| crystal | symmetry | system | theory | remark | CQ(¹¹⁵In) [MHz] | Voronoi atomic spin population ρ [electrons] |
|---|---|---|---|---|---|---|
| bixbyite In2O3 | Ia-3 | N on O's site, charge +2, spin 1/2, about C1 symmetry, nucleus: In with 5 O at 2.09 to 2.21 Å and 1 N at 2.32 Å, 2.32 Å from the atom with the most spin | PBEsol on HSE06 geometries | - | 269 | 0.018 |
| monoclinic hafnium dioxide | No. 14 | In-In pair (InHf–InHf), charge -1, spin 1/2, about C1 symmetry, nucleus: In with 7 O at 2.11 to 2.31 Å, part of the defect, 2.19 Å from the atom with the most spin, mean of 2 alike | DD-PBE0 on HSE06 geometries | this charge is never the stable one | 103 | -0.004 |
| tetragonal rutile tin(IV) oxide | - | Sn-site In (InSn), charge +1, spin 1, about C2v symmetry, nucleus: In with 6 O at 2.06 to 2.31 Å, part of the defect, 2.3 Å from the atom with the most spin | PBEsol on HSE06 geometries | not a gapped ground state in this method | 187 | -0.007 |
| monoclinic gallia | - | In-Fe pair (InGa–FeGa), charge 0, spin 5/2, on the Ga site with 6 O at a mean 2.00 Å and the Ga site with 6 O at a mean 2.00 Å, about C1 symmetry, nucleus: In with 6 O at 2.08 to 2.19 Å, part of the defect, 3.1 Å from the atom with the most spin | PBEsol on HSE06 geometries | - | 96.9 | 0.005 |